- ordered Hg₀.₅Zn₀.₅O (R-3m): DD-r²SCANH with spin-orbit coupling DD-r2SCANH minimum direct gap minus fundamental gap 0.05 eV